Simulation summary

Compound & Space group & System & Method & Remark & Result \\
\hline
molybdenum hemicarbide (Mo2C) & Pnnm, #58 & on the lattice of Nb2C & r2SCAN meta-GGA & - & DOS within ~0.2 eV of EF 0.625 states/eV per atom; direction-averaged Drude plasma frequency 5.129 eV; (ρλ)_avg over directions 9.350 10⁻¹⁶ Ω m² \\
CaRhO6I & P312, #149 & - & MACE-MPA-0+D3(BJ) (machine-learned potential) & without LO-TO splitting & top zone-centre optical mode 604 cm-1 \\
SiGe & R-3m & +0.75% biaxial strain in the (0001) plane & PBEsol on HSE06 bands+SOC & - & direction-averaged μe at 300 K 930.3 cm² V⁻¹ s⁻¹; average in-plane electron mobility at 300 K (strain plane) 979.0 cm² V⁻¹ s⁻¹; electron mobility perpendicular to the strained plane at 300 K 832.8 cm² V⁻¹ s⁻¹ \\
Cs2MgICl3 & Immm & - & HSE06 hybrid DFT & - & calculated VBM–CBM gap 5.0 eV \\